First-principles data

* TlSe-type InGaTe2 in I4/mcm: DFT (PBEsol) shear modulus (Hill average) 19.44 GPa, Young's modulus (Hill average) 48.09 GPa, elastic constant C11 47.07 GPa, elastic constant C12 16.60 GPa, elastic constant C13 19.81 GPa, elastic constant C33 74.58 GPa